Computed values

CsLuO2 (R-3m)
functional: HSE06 hybrid DFT
net magnetization: 0.00 Bohr magnetons per atom

(POCl3)(P4O9) (Cm)
functional: r²SCAN+D4
volume per atom: 17.7 Å3/atom

Ba2ZnO2Br2 (I4/mmm, tetragonal)
functional: r2SCAN meta-GGA
bulk elastic modulus: 43 GPa

AgY2MnO6 (P21/c, monoclinic)
functional: GGA-PBE
net magnetization: 0.20 Bohr magnetons per atom